{"formula": "SiGeC4N8", "sg": "P-43m", "xc": "PET-OMAD-S (machine-learned potential)", "remark": "doubtful: the cell and its end members may not have kept one structure", "ΔE_mix vs. Pn-3m SiC2N4 and Pn-3m GeC2N4 [meV per atom]": -0.810}